Computed values

Formula  System  Method  Remark  Result
bare Cu(111)  reaction HfCl4 → HfCl3* + Cl* (dissociative adsorption), 0.88 nm² cell  rev-vdW-DF2//r2SCAN+rVV10  not checked against measurements  reactant adsorption energy (negative if bound) -0.72 eV; reaction energy relative to the separated reactants -0.68 eV; E(product, best site found) − E(separated reactants) -0.73 eV
β-Si3N4(0001) with 6.0 NH2 and 6.0 NH per nm²  reaction N-H* + AlMe2Cl → N-AlMeCl* + CH4 (first ligand exchange), 1.50 nm² cell  ωB97M-V//r2SCAN+rVV10  not checked against measurements  reactant adsorption energy (negative if bound) -1.75 eV; energy of reaction between isolated reactants and isolated products -1.35 eV; reaction energy ΔE, separated reactants → separated products, at the most favorable site found -2.21 eV; energy of reaction from isolated reactants to adsorbed products, before any product desorbs -1.54 eV; product desorption energy 0.19 eV
Si(110) surface with its remaining dangling bonds terminated by H  reaction SiH2I2(g) → SiH2I* + I* (dissociative adsorption) at two bonded surface atoms (bare Si and bare Si), 1.25 nm² cell  HSE06-D3(BJ)//r2SCAN+rVV10 with a CCSD(T) cluster correction  not checked against measurements  reactant adsorption energy (negative if bound) -0.72 eV; reaction energy relative to the separated reactants -2.90 eV
bare silicon (001) wafer surface, 2×1 reconstructed  reaction AsH3(g) → AsH2* + H* (dissociative adsorption) at neighbouring atoms of two dimers in one row (bare Ge and bare Ge), 2.36 nm² cell  rev-vdW-DF2//r2SCAN+rVV10  not checked against measurements  reactant adsorption energy (negative if bound) -0.71 eV
single-silanol-terminated (101) surface of α-cristobalite SiO2 with a hydroxyl density of 4.9 nm⁻²  etch step (*O)3SiF + CHF3(g) → (*O)2SiF2 + *OCHF2 (CHF3 breaking the Si-O back bond), 1.63 nm² cell  rev-vdW-DF2//r2SCAN+rVV10  not checked against measurements  E_ads of the reactant (negative if bound) -0.32 eV; reaction energy from separated reactants to product 0.48 eV
fluorinated monoclinic ZrO2(-111), with 18.0 F per nm²  ligand transfer F* + SiHCl(CH3)2 → Cl* + SiHF(CH3)2, which hands Cl to a top Zr atom (originally bonded to 5 F and 3 O), 1.33 nm² cell  RPBE//r2SCAN+rVV10  not checked against measurements; the starting site has a lower form; the surface is metastable, as it has a lower form  reactant adsorption energy before reaction (negative means binding) 0.42 eV; energy of reaction from the isolated reactants to the adsorbed products, without desorption 1.82 eV
bare germanium (001) wafer surface, 2×1 reconstructed  reaction AsH2C(CH3)3(g) → AsHC(CH3)3* + H* (dissociative adsorption) at the two atoms of one dimer (bare Ge and bare Ge), 2.56 nm² cell  r2SCAN+rVV10  not checked against measurements  reactant adsorption energy (negative if bound) -1.29 eV; reaction energy relative to the separated reactants -1.93 eV
clean Si0.25Ge0.75(001)-2×1  reaction GeH4(g) → GeH3* + H* (dissociative adsorption) at the two atoms of one dimer (bare Si and bare Si), 2.51 nm² cell  HSE06-D3(BJ)//r2SCAN+rVV10  not checked against measurements; one random arrangement of the alloy  reactant adsorption energy (negative if bound) -0.45 eV; reaction energy relative to the separated reactants -2.38 eV
otherwise H-covered GaN(0001)  reaction NH3(g) + Cl* → NH2* + HCl(g) (exchange with a surface group; the molecule's H atom bonds to the surface group's Cl atom, and the rest of the molecule stays on the surface) at a surface Ga atom, H on three top atoms in four, a neighbouring Ga bears H, 1.05 nm² cell  RPBE//r2SCAN+rVV10  not checked against measurements  reactant adsorption energy (negative if bound) -1.35 eV; energy of reaction between isolated reactants and isolated products 0.79 eV
clean InP(110) surface  reaction H2S(g) → SH* + H* (dissociative adsorption; SH goes to the In atom and H to the P atom) at two top atoms that surface each other across a trough (bare In and bare P), 1.47 nm² cell  r2SCAN+rVV10  not checked against measurements  E_ads before reaction (negative = bound) -0.89 eV; reaction energy relative to the separated reactants -0.94 eV
MgO(111) hydroxylated to 13.1 bridging OH per nm²  reaction O-H* + HfCl4 → O-HfCl3* + HCl (first ligand exchange), 0.91 nm² cell  r2SCAN+rVV10  not checked against measurements  reactant adsorption energy (negative if bound) -2.52 eV; energy of reaction between isolated reactants and isolated products -2.04 eV; energy of reaction from isolated reactants to adsorbed products, before any product desorbs -2.47 eV; product desorption energy 0.43 eV
H/Si(001)-(2×1) with one subsurface C atom under the active site  reaction Si3H8(g) + H* → SiH3* + Si2H6(g) (exchange with a surface group; the molecule's Si atom gives one of its own H atoms to the leaving group, and takes the surface's) at a surface Si atom, 2.36 nm² cell  RPBE//r2SCAN+rVV10  not checked against measurements  reactant adsorption energy (negative if bound) 0.45 eV; energy of reaction between isolated reactants and isolated products 0.06 eV; energy of reaction from isolated reactants to adsorbed products, before any product desorbs 0.27 eV; product desorption energy -0.21 eV
bare r-TiO2(110) (r = rutile)  etch step PF3(g) → F (on 1 Ti) + PF2 (on 1 O and 1 Ti) (PF3 breaking its P-F bond), 1.15 nm² cell  HSE06-D3(BJ)//r2SCAN+rVV10  not checked against measurements; sensitive to the slab's thickness  reactant adsorption energy before reaction (negative means binding) -0.61 eV; reaction energy from the separated reactants to the product -1.70 eV
otherwise H-covered Si(001)-2×1, with one Sb atom just under the site  reaction SiHCl3(g) → SiHCl2* + Cl* (dissociative adsorption) at the two atoms of one dimer (bare Si and bare Si), 2.36 nm² cell  RPBE//r2SCAN+rVV10  not checked against measurements  reactant adsorption energy (negative if bound) 0.26 eV; reaction energy relative to the separated reactants -0.70 eV